First-principles data

Within DFT-r2SCAN, Ca3PN (Pm-3m) is found to have a D_calc of 2.64 g/cc, an energy relative to competing phases of 28 meV per atom and an E_coh of 4.10 eV/atom.
Within DFT-r2SCAN, Zr3Ge2 (P4/mbm) is found to have a D_calc of 7.14 g/cc, an energy relative to competing phases of -4 meV per atom, an E_coh of 5.85 eV/atom and a Fermi-level density of states of 0.764 per eV per atom.
Within DFT-r2SCAN, AgC3N4H2 (Pna21) is found to have a D_calc of 2.88 g/cc, an energy relative to competing phases of 355 meV per atom and an E_coh of 4.70 eV/atom.
Ti3PbN (Cmcm) was studied in DFT-r2SCAN, where its D_calc equals 7.81 g/cc, its energy relative to competing phases equals -11 meV per atom, its E_coh equals 5.27 eV/atom and its Fermi-level density of states equals 0.65 per eV per atom.
Ba2Au3 (Cmcm) was studied in DFT-r2SCAN, where its D_calc equals 9.31 g/cc, its energy relative to competing phases equals 5 meV per atom, its E_coh equals 3.67 eV/atom and its Fermi-level density of states equals 0.53 per eV per atom.
Within DFT-r2SCAN, La4ZrN5 (I4) is found to have a D_calc of 6.91 g/cc, an energy relative to competing phases of 19 meV per atom, an E_coh of 6.14 eV/atom and a Fermi-level density of states of 0.21 per eV per atom.
Within PBE0, DyAlO3 (Pnma) is found to have a D_calc of 7.79 g/cc and an energy relative to competing phases of -1 meV per atom. Experiment gives DyAlO3 (Pnma) a density of 7.702 g/cm³ (perovskite, from unit-cell volume).
Within DFT-r2SCAN, fluorite thorium(IV) oxide is found to have a D_calc of 9.97 g/cc, an energy relative to competing phases of -367 meV per atom and an E_coh of 8.05 eV/atom. As measured, ThO2 (Fm-3m) has a density of 10 g/cm³ (face-centred cubic) and a cohesive energy of 7.95 eV per atom (cubic, atomization enthalpy at 298 K, thermochemical cycle).
Within r2SCAN+rVV10, Sr2Bi4Ti5O18 (P1) is found to have a D_calc of 7.06 g/cc, an energy relative to competing phases of 5 meV per atom and an E_coh of 5.86 eV/atom.
Within vdW-DF-cx, rock-salt zirconium(III) nitride is found to have a D_calc of 7.36 g/cc, an energy relative to competing phases of 5 meV per atom and a Fermi-level density of states of 0.33 per eV per atom. In experiments on it, the density is 7.35 g/cm³ (cubic, theoretical density).
Within DFT-r2SCAN, ZrNbCu (P4/nmm) is found to have a D_calc of 7.83 g/cc, an energy relative to competing phases of 34 meV per atom, an E_coh of 5.41 eV/atom and a Fermi-level density of states of 0.84 per eV per atom.
Within r2SCAN+U, MgCo2Mn2O8 (Imm2) is found to have a D_calc of 4.77 g/cc and an energy relative to competing phases of 31 meV per atom.
Within DFT-r2SCAN, LaAu2 (P6/mmm) (treated as non-magnetic) is found to have a D_calc of 12.15 g/cc, an E_coh of 4.46 eV/atom and a Fermi-level density of states of 0.723 per eV per atom.
Zr2(AsO4)2(SO4) (Pc) was studied in r2SCAN+rVV10, where its D_calc equals 3.58 g/cc, its energy relative to competing phases equals 1 meV per atom and its E_coh equals 5.50 eV/atom.
ScHfN2 (R-3m) was studied in DFT-r2SCAN, where its D_calc equals 9.10 g/cc, its energy relative to competing phases equals -3 meV per atom, its E_coh equals 7.10 eV/atom and its Fermi-level density of states equals 0.22 per eV per atom.
Within DFT-r2SCAN, Dy2Hg3 (P21/m) is found to have a D_calc of 12.57 g/cc, an energy relative to competing phases of 52 meV per atom and a Fermi-level density of states of 0.41 per eV per atom.
SrZrN2 (R-3m) was studied in DFT-r2SCAN, where its D_calc equals 5.89 g/cc and its energy relative to competing phases equals 7 meV per atom.
Within DFT-r2SCAN, YZnPO (R-3m) is found to have a D_calc of 5.09 g/cc, an energy relative to competing phases of -38 meV per atom and an E_coh of 5.04 eV/atom.
Within DFT-r2SCAN, Ni3AgN (Pm-3m) is found to have a D_calc of 9.07 g/cc, an energy relative to competing phases of 9 meV per atom, an E_coh of 4.32 eV/atom and a Fermi-level density of states of 0.64 per eV per atom.
PbSb2O6-type calcium metaantimonate (P-31m) was studied in DFT-PBEsol, where its D_calc equals 5.23 g/cc and its energy relative to competing phases equals -85 meV per atom.
Hf6NiGa2 (P-62m) was studied in DFT-r2SCAN, where its D_calc equals 12.21 g/cc, its energy relative to competing phases equals -3 meV per atom, its E_coh equals 5.81 eV/atom and its Fermi-level density of states equals 0.86 per eV per atom.
Within DFT-r2SCAN, YRuCu (Imma) is found to have a D_calc of 8.27 g/cc, an energy relative to competing phases of -5 meV per atom, an E_coh of 5.05 eV/atom and a Fermi-level density of states of 0.56 per eV per atom.
TaTe4I (P-1) was studied in r2SCAN+rVV10, where its D_calc equals 6.93 g/cc, its energy relative to competing phases equals -8 meV per atom and its E_coh equals 3.62 eV/atom.
Within r2SCAN+rVV10, LaGaSn (P3m1) is found to have a D_calc of 6.77 g/cc, an energy relative to competing phases of -21 meV per atom, an E_coh of 4.38 eV/atom and a Fermi-level density of states of 0.04 per eV per atom.